First-principles data

Q: What does SevenNet-l3i5 (machine-learned potential) give for the Ni(Pt) defect (3-fold site) in Pt₂Pd₄GeSi₂ (P1) (1 in every 6 substituted)?
A: The substitution energy is 0.4 eV.